formula, case, functional, remark, In 3d XPS binding energy shift vs. the mean over In atoms in the defect-free film [eV]
amorphous phase of In-Ga-Zn-O with 2:1:1 cation stoichiometry, "In atom (with a share of the trapped electrons; neighbours O at 2.09, 2.31, 2.34, 2.48 and 2.59 Å; nearest metal In at 3.18 Å; 1.75 Å from the defect) at an O vacancy (charge 0; the missing O was bonded to 2 In and 1 Ga; nearest metals In at 1.6 Å, In at 1.8 Å, In at 2.7 Å, Ga at 2.8 Å and Ga at 3.4 Å)", r²SCAN ΔSCF, not checked against measurements; a learned potential made the glass, 0.00
amorphous InGaZnO4 of low density (5.24 g/cm³), "In atom (with a share of the trapped electrons; neighbours O at 2.15, 2.26 and 2.30 Å; nearest metal In at 2.97 Å; 2.27 Å from the defect) at an O vacancy holding one H (charge -1; as H on metal; the missing O was bonded to 2 In and 2 Zn; nearest metals Zn at 2.1 Å, In at 2.2 Å, In at 2.3 Å, Zn at 2.3 Å and Ga at 3.4 Å)", HSE06 ΔSCF on r²SCAN geometries, "not checked against measurements; a learned potential made the glass; it may ionize in a larger cell; metals trap two of the electrons, and in HSE06 such forms are almost never as stable as charge +1; without the cell's charged background, about 0.2 eV higher per unit of positive charge", -0.29